Simulation summary

formula  space group  case  method  remark  result
FeGa35N36  P3m1  (0001) slab  DFT-r2SCAN  may be polar  surface energy 2.7 J/m2
BaSr23Sn4O32  Cmmm  -  r2SCANh  -  net magnetic moment 0.0 μB/atom
BaLaCuS3  Pnma  (100) slab  DFT-r2SCAN  -  surface energy 0.6 J/m2
Tl2SnTe3  Pnma  -  r2SCAN+rVV10  -  net magnetic moment 0.0 μB/atom